SevenNet-l3i5 (machine-learned potential) gives Fe6LuGe3Si3 (P-6m2) a lowest optical phonon at the zone centre (negative if imaginary) of 84.12 cm⁻¹.